Computed values

Crystal & Case & Method & Remark & Result \\
\hline
amorphous carbon-doped silicon oxide (SiCOH) with a methyl/Si molar ratio of two thirds (represented by Si$_{27}$C$_{18}$O$_{45}$H$_{54}$) & reaction Si-CH3 + HF → Si-F + CH4 of one molecule with one Si-CH3 bond, attack at the Si of one SiO3C1 unit, 1.83 Å bond taken as typical, leaving C attached to 3 H and 1 Si at 108°, 111° and 113° to this bond & transition-state theory on r2SCAN+rVV10 & not checked against measurements; the glass is a bond-switching model; no tunnelling or back reaction & log10 of the frequency factor in s⁻¹ at 25 °C, zero-point term included 13.6; log10 rate coefficient (s⁻¹, molecule already at the bond, 400 °C) -1.1; log₁₀ k$_{eff}$ (effective rate per bond in s⁻¹, equilibrium with 1 bar gas, 400 °C) -4.7; log10 of the frequency factor in s⁻¹ at 400 °C, zero-point term included 12.6; log10 rate coefficient (s⁻¹, molecule already at the bond, 900 °C) 4.4; log₁₀ k$_{eff}$ (effective rate per bond in s⁻¹, equilibrium with 1 bar gas, 900 °C) -0.3 \\
hydrogenated amorphous silicon carbonitride (SiCN:H) with 39% H (modelled as Si36N22C28H54) & reaction Si-CH3 + H2S → Si-SH + CH4 of one molecule with one Si-CH3 bond, at one 1.85 Å bond picked as typical, with the attacked Si bonded to 1 H, 2 N and 1 C, and the leaving C to 3 H and 1 Si at angles of 110°, 111° and 111° to the bond & transition-state theory on r2SCAN+rVV10 & not checked against measurements; the glass is a bond-switching model; no tunnelling or back reaction & log10 of the frequency factor in s⁻¹ at 900 °C, zero-point term included 11.1 \\
a-SiN:H with 20 at.% H (Si$_{44}$N$_{62}$H$_{26}$ model) & reaction Si-H + HBr → Si-Br + H2 of one molecule with one Si-H bond, for one typical Si–H bond of length 1.48 Å, with Si bound to 1 H and 3 N and the departing H bound to 1 Si & transition-state theory on r2SCAN+rVV10 & not checked against measurements; the glass is a bond-switching model; no tunnelling or back reaction & log10 of the frequency factor in s⁻¹ at 25 °C, zero-point term included 12.6; log10 rate coefficient (s⁻¹, molecule already at the bond, 400 °C) 2.3; log₁₀ k$_{eff}$ (effective rate per bond in s⁻¹, equilibrium with 1 bar gas, 400 °C) -8.5; log10 of the frequency factor in s⁻¹ at 400 °C, zero-point term included 12.5; log10 rate coefficient (s⁻¹, molecule already at the bond, 900 °C) 6.7; log₁₀ k$_{eff}$ (effective rate per bond in s⁻¹, equilibrium with 1 bar gas, 900 °C) -2.6 \\
methyl-terminated OSG (SiCOH) with Me/Si ≈ 0.33 (Si$_{30}$C$_{10}$O$_{55}$H$_{30}$ cell) & reaction Si-O + H2O → Si-OH + H-O of one molecule with one Si-O bond, at one Si–O–Si linkage of 124°, 1.64 Å breaking bond selected for a low-energy saddle point, target Si bonded to 3 O and 1 C, leaving O to 2 Si & transition-state theory on r2SCAN+rVV10 & not checked against measurements; the glass is a bond-switching model; no tunnelling or back reaction & log10 of the frequency factor in s⁻¹ at 25 °C, zero-point term included 12.9; log10 rate coefficient (s⁻¹, molecule already at the bond, 400 °C) 3.9; log₁₀ k$_{eff}$ (effective rate per bond in s⁻¹, equilibrium with 1 bar gas, 400 °C) 0.5; log10 of the frequency factor in s⁻¹ at 400 °C, zero-point term included 11.9; log10 rate coefficient (s⁻¹, molecule already at the bond, 900 °C) 7.0; log₁₀ k$_{eff}$ (effective rate per bond in s⁻¹, equilibrium with 1 bar gas, 900 °C) 2.5 \\
amorphous silicon oxycarbide with 9% C and no H (modelled as Si42C10O64) & reaction Si-O + HCl → Si-Cl + H-O of one molecule with one Si-O bond, at one 1.65 Å bond picked for a low transition state, with the attacked Si bonded to 3 O and 1 C, and the leaving O to 2 Si at an angle of 92° to the bond & transition-state theory on r2SCAN+rVV10 & not checked against measurements; the glass is a bond-switching model; the highest of 2 saddles; no tunnelling or back reaction & log10 of the frequency factor in s⁻¹ at 900 °C, zero-point term included 12.8 \\
densified amorphous SiO2 & reaction Si-O + HF → Si-F + H-O of one molecule with one Si-O bond, at one 1.63 Å bond picked as typical, with the attacked Si bonded to 4 O, and the leaving O to 2 Si at an angle of 131° to the bond & transition-state theory on r2SCAN+rVV10 & not checked against measurements; the glass is a bond-switching model; the highest of 2 saddles; no tunnelling or back reaction & log10 of the frequency factor in s⁻¹ at 900 °C, zero-point term included 12.6 \\
amorphous SiO$_2$ (OH/Si = 1/6, modeled as Si$_{36}$O$_{75}$H$_6$) & reaction Si-OH + HCl → Si-Cl + H2O of one molecule with one Si-OH bond, one site selected for low TS energy, d(Si–O) = 1.62 Å, ∠Si–O–H = 118°, attacked Si with 4 O neighbors, leaving O with 1 H and 1 Si & transition-state theory on r2SCAN+rVV10 & not checked against measurements; the glass is a bond-switching model; rough, as the saddle's unstable mode wasn't resolved; a higher saddle may lie on the way; no tunnelling or back reaction & log10 of the frequency factor in s⁻¹ at 25 °C, zero-point term included 10.4; log10 rate coefficient (s⁻¹, molecule already at the bond, 400 °C) 2.1; log₁₀ k$_{eff}$ (effective rate per bond in s⁻¹, equilibrium with 1 bar gas, 400 °C) -0.9; log10 of the frequency factor in s⁻¹ at 400 °C, zero-point term included 10.7; log10 rate coefficient (s⁻¹, molecule already at the bond, 900 °C) 5.8; log₁₀ k$_{eff}$ (effective rate per bond in s⁻¹, equilibrium with 1 bar gas, 900 °C) 1.4 \\
hydrogenated amorphous silicon-carbon alloy (a-SiC:H) with 42 at.% H (model composition Si$_{40}$C$_{44}$H$_{60}$) & reaction Si-H + NH3 → Si-NH2 + H2 of one molecule with one Si-H bond, r(Si–H) = 1.5 Å, one bond selected for low E$_{product}$, attacked Si CN = 1 (H) + 3 (C), leaving H CN = 1 (Si) & transition-state theory on r2SCAN+rVV10 & not checked against measurements; the glass is a bond-switching model; other bonds change too; includes the molecule's move from another atom, where it may react more easily; no tunnelling or back reaction & log10 of the frequency factor in s⁻¹ at 25 °C, zero-point term included 15.3; log10 rate coefficient (s⁻¹, molecule already at the bond, 400 °C) 5.5; log10 of the frequency factor in s⁻¹ at 400 °C, zero-point term included 14.0; log10 rate coefficient (s⁻¹, molecule already at the bond, 900 °C) 8.8; log10 of the frequency factor in s⁻¹ at 900 °C, zero-point term included 13.7 \\